DFT results

With HSE06, we obtain for a boron–iron defect pair (B<sub>Ga</sub>–Fe<sub>Ga</sub>) in GaN (gallium(III) nitride) (charge -1, spin 2, about C1 symmetry, nucleus: Ga with 4 N at 1.91 to 1.97 Å, 3.19 Å from the atom with the most spin) a nuclear quadrupole coupling constant (NQCC) of gallium-69 of -11.9 MHz, an asymmetry of the EFG tensor of 0.33, a net spin within the atom's Voronoi cell of 0.007 electrons, a s-orbital spin population in the atom's PAW sphere of 0.002 electrons, a PAW-sphere p spin population of the atom of 0.002 electrons and an integrated d spin density inside the atomic PAW sphere of 0.002 electrons.